Simulation summary

* InGaZnO4 in the amorphous state, O atom (bonded to 1 Ga and 3 Zn; 2.62 Å from the defect) at interstitial H (charge +1; as a hydroxyl; nearest metals Ga at 2.3 Å, Ga at 2.4 Å, Zn at 2.6 Å, Zn at 2.6 Å and Ga at 2.9 Å): LAK on r²SCAN geometries (remark: such values missed their lab check; a learned potential made the glass) nuclear quadrupole coupling constant C_Q of ¹⁷O -2.35 MHz
* densified glassy SiO2, one HF molecule, at one cell's bottleneck, in a ring of 10 Si and 10 O atoms, centred 1.9 Å from the nearest atom of the undisturbed glass, closest contact H to O 1.55 Å: transition-state theory on r²SCAN+rVV10 (remark: not checked against measurements; the glass is a bond-switching model; a lower path may be missing; uncertain by an order of magnitude or more; a real film may be far more permeable) log₁₀[P/(mol m⁻¹ s⁻¹ Pa⁻¹)] (that cell, dilute gas, 200 °C) -21.6, log₁₀[P/(mol m⁻¹ s⁻¹ Pa⁻¹)] (that cell, dilute gas, 400 °C) -19.8, log₁₀[P/(mol m⁻¹ s⁻¹ Pa⁻¹)] (that cell, dilute gas, 900 °C) -17.8